Computed values

compound, symmetry, functional, calculated onset above band gap [eV], onset of direct absorption at 10 per μm [eV], direct absorption at 589 nm [per μm], efficiency of an ideal solar cell 0.5 μm thick by direct absorption [%]
AmPtBa2O6, #12, r2SCAN shifted to the HSE06 gap, 0.09, 2.37, 0.00, 18.2